Calculated properties

SiO2(101) surface in the α-cristobalite phase with a silanol number of 4.9 OH/nm² (single silanols), etch step (*O)SiF3 + HF(g) + H2O(g) → *OH + H2O(g) + SiF4(g) (HF breaking the last Si-O back bond, with H2O as the proton's relay), simulation cell of 1.63 nm² | rev-vdW-DF2//r2SCAN+rVV10 (remark: r2SCAN+rVV10 missed its lab check on barriers; a barrierless path may exist; a higher saddle may lie on the way; the saddle covers only a later part of the step; the saddle covers only part of the step) | activation barrier relative to the adsorbed reactants 0.57 eV | transition-state energy relative to the separated reactants -0.72 eV | reverse barrier from the adsorbed products 0.33 eV | overall Ea (max. rise from any state to a later one, incl. desorption) 1.27 eV
clean Si(100) p(2×2) with buckled dimers, reaction SiH2(NHtBu)2 → SiH2(NHtBu)* + NHtBu* (dissociative adsorption), in-plane supercell area of 1.18 nm² | HSE06-D3(BJ)//r2SCAN+rVV10 (remark: r2SCAN+rVV10 missed its lab check on barriers; crowded by its periodic images) | energy barrier relative to the adsorbed reactants 0.54 eV | transition-state energy relative to the separated reactants -1.67 eV | activation energy of the backward reaction 1.11 eV | overall energy barrier (largest rise from any state to a subsequent one) 0.54 eV